Calculated properties

Mn2NbSi (110) surface (Fm-3m)
functional: r2SCAN+rVV10
surface energy: 2.2 J/m²

Cu4MgY (201) surface (Cmmm)
functional: r2SCAN meta-GGA
surface energy: 1.3 J/m²

chalcopyrite zinc tin nitride (102) surface (I-42d)
functional: DFT (PBEsol)
surface energy: 1.7 J/m²

eta-trimanganese dinitride (110) surface
functional: r2SCAN meta-GGA
surface energy: 1.0 J/m²

CoSe2Zn (110) surface (P-4m2)
functional: r2SCAN+rVV10
remark: may be polar
surface energy: 1.1 J/m²

Fe6MnNi (10-10) surface (P-6m2)
functional: r2SCAN meta-GGA
surface energy: 2.0 J/m²

HfSb (201) surface (P213)
functional: DFT (PBEsol)
surface energy: 1.4 J/m²

B6Mn4O12Te (310) surface (I-43m)
functional: r2SCAN+U
surface energy: 0.8 J/m²

Fe8Si (R-3), (10-11) surface
functional: r2SCAN meta-GGA
surface energy: 2.4 J/m²

Ba2BiNbO6 (Fm-3m), (111) surface
functional: r2SCAN meta-GGA
remark: may be polar
surface energy: 1.3 J/m²

C2Re2Ta (01-15) surface (R-3m)
functional: r2SCAN meta-GGA
surface energy: 3.5 J/m²

AlFe24Si17Ti6 (121) surface (Immm), no spin
functional: r2SCAN meta-GGA
surface energy: 3.0 J/m²

CoBr2 (P-3m1), (01-13) surface
functional: r2SCAN+rVV10
surface energy: 0.4 J/m²

FeIrMn2 (100) surface (P4/mmm)
functional: r2SCAN meta-GGA
surface energy: 2.4 J/m²

Ag2Bi2Cs3Li (001) surface (C2/m)
functional: r2SCAN meta-GGA
remark: may be polar
surface energy: 0.3 J/m²

vanadium(III) nitride (10-13) surface (P63/mmc)
functional: r2SCAN meta-GGA
surface energy: 2.7 J/m²